* hexagonal Ge1 Ru1 Ta1 (P6̄m2, no. 187), (112̄0) surface plane, 8.5 Å thick film: PBEsol surface energy 2.6 J/m²
* NiAgF2 (R-3m), (11-20) surface, 5.8 Å film: SevenNet-l3i5 (machine-learned potential) surface energy 0.7 J/m²